crystal  space group  system  theory  substitution energy [eV]
monoclinic Al2Ag2STe3  #5  Sb_S center, on 1 of 6 sublattice sites  DFT (PBEsol)  2.19